hafnium zirconate (Pc, No. 7), Sb replacing Hf, polar orthorhombic phase, Hf and Zr in alternate (001) planes, charge -1, atom: O with 2 Zr at 2.09 to 2.20 Å, 1 Hf at 2.10 Å and 1 Sb at 2.56 Å, 2.6 Å from the defect / r²SCAN / ground-state Bader charge of O: -1.33 e / Δq_Bader(O) relative to the pristine bulk: 0.01 e
hydroxylated α-cristobalite SiO₂(101) (single silanols, 4.9 OH/nm²), surface O atom (bonded to H and Si; donating an H bond to O; 0.3 Å below the surface's top heavy atom; one of 8 alike) / r²SCAN on r²SCAN+rVV10 geometries / Bader charge on O in the ground state: -1.46 e / Q_Bader of O (final state, incl. core-hole charge): -0.85 e / difference between the highest and lowest initial-state O 1s shifts of like atoms: 0.15 eV
monoclinic zirconium(IV) oxide, Si–H complex (Si(Zr)–Hᵢ), charge -1, atom: O with 3 Zr at 2.08 to 2.13 Å, 2.1 Å from the defect / r²SCAN / ground-state Bader charge of O: -1.29 e / Δq_Bader(O) relative to the pristine bulk: 0.07 e
zinc monoxide, S–vacancy complex (S(O)–V(O)), charge +2 / r²SCAN / q_Bader(O) averaged over 2 atoms 3.6 Å from the defect center: -1.25 e / net atomic charge from Bader analysis for one Zn atom 3.8 Å from the center of the defect: 1.22 e / net atomic charge from Bader analysis for one O atom 3.9 Å from the center of the defect: -1.27 e / q_Bader(O) averaged over 2 atoms 4.2 Å from the defect center: -1.26 e / q_Bader(O) averaged over 2 atoms 4.5 Å from the defect center: -1.26 e
m-hafnium(IV) oxide, Hf interstitial, charge +2, atom: O with 4 Hf at 2.11 to 2.22 Å, 2.1 Å from the defect / r²SCAN / ground-state Bader charge of O: -1.32 e / Δq_Bader(O) relative to the pristine bulk: -0.03 e
hydroxylated α-Al₂O₃(0001) (15.3 bridging OH/nm²), surface O atom (bonded to 2 Al, and to Hf of the adsorbate; accepting an H bond from O; 0.1 Å above the adsorbate-free surface's top heavy atom) beside the adsorbed product of the step O-H* + Hf(MeCp)2Me(OMe) → O-Hf(MeCp)2(OMe)* + CH4, coverage 0.73 per nm² / r²SCAN on r²SCAN+rVV10 geometries (remark: the product may have lower forms) / Bader charge on O in the ground state: -1.50 e / Q_Bader of O (final state, incl. core-hole charge): -0.88 e
c-diindium trioxide, P replacing O, charge +1, atom: O with 1 P at 1.70 Å and 2 In at 2.21 to 2.23 Å, 1.7 Å from the defect / r²SCAN / ground-state Bader charge of O: -1.41 e / Δq_Bader(O) relative to the pristine bulk: -0.12 e
added oxygen atom in amorphous MoN, in one cell, at the most stable site, with nearby atoms Mo 1.96, Mo 2.01, Mo 2.31 Å away / r²SCAN (remark: a most stable site has a host atom moved to another place, and a lower one may have been missed; a learned potential made the glass) / Bader charge on O: -1.12 e / est. partial vol. of O: 3.7 Å^3 / max. host atom displacement (N moves most): 2.99 Å
InGaZnO4 (P2/m), N on O's site next to Si on Ga's site, Ga and Zn ordered in rows, charge 0, on the O site with 2 Ga at 1.90 Å and 2 Zn at 1.99 to 2.34 Å / r²SCAN / net atomic charge from Bader analysis for one O atom 4.6 Å from the center of the defect: -1.27 e
gaseous benzaldehyde, O atom (bonded to C), isolated molecule / r²SCAN on r²SCAN+rVV10 geometries / Bader charge on O in the ground state: -1.13 e / Q_Bader of O (final state, incl. core-hole charge): -0.66 e
Mo(110), with half a layer of O in threefold hollows (2×1), O atom (bonded to 2 H, and to Mo of the surface) of intact adsorbed H2O, coverage 0.89 per nm² / r²SCAN on r²SCAN+rVV10 geometries / Bader charge on O in the ground state: -1.28 e / Q_Bader of O (final state, incl. core-hole charge): -1.36 e / adsorbate Bader electron gain in the core-hole state (overstates charge transfer): 0.40
added oxygen atom in amorphous W₂N, in one cell, at the most stable site, with nearby atoms W 2.00, W 2.06, W 2.10, W 2.11 Å away / r²SCAN (remark: a learned potential made the glass) / Bader charge on O: -1.24 e / est. partial vol. of O: 4.1 Å^3 / max. host atom displacement (W moves most): 0.32 Å
clean (101̄0)-oriented GaN surface, O atom (bonded to H and C; donating an H bond to N) of intact adsorbed acetic acid, coverage 1.01 per nm² / r²SCAN on r²SCAN+rVV10 geometries (remark: at best metastable, as a reacted form is lower) / Bader charge on O in the ground state: -1.27 e / Q_Bader of O (final state, incl. core-hole charge): -0.78 e / adsorbate Bader electron gain in the core-hole state (overstates charge transfer): 0.32
bare anatase-phase TiO₂ (101) substrate, O atom (bonded to C, and to Ti of the surface) of intact adsorbed HCOOH, coverage 0.86 per nm² / r²SCAN on r²SCAN+rVV10 geometries / Bader charge on O in the ground state: -1.24 e / Q_Bader of O (final state, incl. core-hole charge): -0.71 e / adsorbate Bader electron gain in the core-hole state (overstates charge transfer): 0.16
bare Ru(0001), O atom (in Cl3OW; bonded to W, and to Ru of the surface) of reacted WOCl4 (split into Cl3OW (on Ru) and Cl (on Ru)), coverage 0.99 per nm² / r²SCAN on r²SCAN+rVV10 geometries (remark: other products may be lower) / Bader charge on O in the ground state: -0.90 e / Q_Bader of O (final state, incl. core-hole charge): -0.64 e / adsorbate Bader electron gain in the core-hole state (overstates charge transfer): 0.88
beta-gallium sesquioxide (C2/m, No. 12), Sb replacing Ga, charge +2, on the Ga site with 6 O at 1.94 to 2.07 Å / r²SCAN / q_Bader(O) averaged over 6 atoms 2.0 Å from the defect center: -1.29 e / q_Bader(Ga) averaged over 2 atoms 3.1 Å from the defect center: 2.00 e / q_Bader(Ga) averaged over 2 atoms 3.2 Å from the defect center: 1.99 e / net atomic charge from Bader analysis for one O atom 3.4 Å from the center of the defect: -1.29 e / q_Bader(Ga) averaged over 4 atoms 3.4 Å from the defect center: 1.92 e
bare Ir(111) surface, O atom (bonded to Ru, and to Ir of the surface; one of 3 alike) of intact adsorbed RuO4, coverage 0.98 per nm² / r²SCAN on r²SCAN+rVV10 geometries (remark: at best metastable, as a reacted form is lower) / Bader charge on O in the ground state: -0.74 e / Q_Bader of O (final state, incl. core-hole charge): -0.60 e / adsorbate Bader electron gain in the core-hole state (overstates charge transfer): 0.88 / difference between the highest and lowest initial-state O 1s shifts of like atoms: 0.11 eV
(111) surface of TiN with a full NH overlayer where the next nitrogen layer would lie, O atom (in ClMoO2; bonded to Mo; accepting 2 H bonds from N; one of 2 alike) of the adsorbed product of the step N-H* + MoO2Cl2 → N-MoO2Cl* + HCl, coverage 1.08 per nm² / r²SCAN on r²SCAN+rVV10 geometries (remark: an idealized termination; the product may have lower forms) / Bader charge on O in the ground state: -0.88 e / Q_Bader of O (final state, incl. core-hole charge): -0.63 e / adsorbate Bader electron gain in the core-hole state (overstates charge transfer): 0.84
Si(100)-2×1 surface saturated with H–Si–Si–NH₂ dimers, all oriented the same way within a row, O atom (in ClMoO2; bonded to Mo; one of 2 alike) of the adsorbed product of the step N-H* + MoO2Cl2 → N-MoO2Cl* + HCl, coverage 0.85 per nm² / r²SCAN on r²SCAN+rVV10 geometries (remark: the product may have lower forms; less sure, as electrons probably drifted into a level that the hole pulls down) / Q_Bader of O (final state, incl. core-hole charge): -0.58 e / adsorbate Bader electron gain in the core-hole state (overstates charge transfer): 0.41
hexagonal La2O3 (P-3m1), Zn on La's site, charge -1, atom: O with 1 Zn at 2.14 Å and 4 La at 2.32 to 3.22 Å, 2.1 Å from the defect / r²SCAN / ground-state Bader charge of O: -1.36 e / Δq_Bader(O) relative to the pristine bulk: 0.01 e
amorphous HfO2 between TiN(001) electrodes, added O atom (bonded to 1 Ti at 1.89 Å and 2 Hf at 2.00 to 2.05 Å; 1.7 Å into the amorphous HfO2 from the electrode's outer plane) at interstitial O (1.7 Å into the amorphous HfO2 from the electrode's outer plane) in a stack / r²SCAN (remark: one small model of the interface; the stack has a lower, rebuilt form; includes a wider rearrangement of the stack; atoms move off their sites) / Bader charge on O in the ground state: -1.27 e / number of extra electrons on the core-ionised atom in bands within approximately 1 eV of the Fermi level: 0.00